Calculated properties

Ga$_6$Se$_5$S, 2D sheet by LDA → energy of mixing from GaSe and GaS as such sheets 1.856 meV/atom